Computed values

Within r²SCAN, the (110) surface of LaSiP3 in Pna21 is found to have a specific surface energy of 0.61 J/m^2.